Computed values

| Crystal | Case | Method | Remark | Isotropic HFCC of titanium-47 [MHz] | A_dip(⁴⁷Ti) (A∥ = A_iso + 2A_dip) [MHz] | C_Q(⁴⁷Ti) [MHz] | EFG asymmetry parameter η | net spin within the atom's Voronoi cell [electrons] | d-projected spin magnetization within the atom's PAW sphere [electrons] |
|---|---|---|---|---|---|---|---|---|---|
| rutile (titania) | Ti-site vacancy, charge -1, spin 1/2, about C1 symmetry, nucleus: Ti with 6 O at 1.80 to 2.24 Å, 2.24 Å from the atom with the most spin | HSE06 | this charge is never the stable one; the state is in doubt | 0.48 | -0.45 | -39.6 | 0.69 | 0.000 | -0.001 |